Calculated properties

Formula & Case & Method & Result \\
\hline
In1 Sb2 Sc1 Te6 & neutral Te vacancy (site 6 of 6) in a sheet, 20-atom cell & GGA-PBEsol & height between the outermost atoms 7.121 Å; mean outward shift of the defect site's first shell of neighbours -0.085 Å; largest shift of a host atom 0.246 Å \\
Bi1 Sb3 Se4 Te2 & neutral Se vacancy (site 1 of 4) in a sheet, 20-atom cell & GGA-PBEsol & height between the outermost atoms 7.111 Å; mean outward shift of the defect site's first shell of neighbours -0.031 Å; largest shift of a host atom 0.107 Å \\
ordered Sn$_{0.5}$Ge$_{0.5}$Se$_{2}$ & In replacing Ge in a sheet, 25% In & GGA-PBE & height between the outermost atoms 3.255 Å; mean distance from the doped site to its 6 nearest neighbours 2.780 Å; change in area per atom 0.580 % \\
Mg1 N1 Se3 & neutral Mg vacancy in a sheet, 30-atom cell & GGA-PBEsol & height between the outermost atoms 3.451 Å; mean outward shift of the defect site's first shell of neighbours -0.013 Å; largest shift of a host atom 0.217 Å \\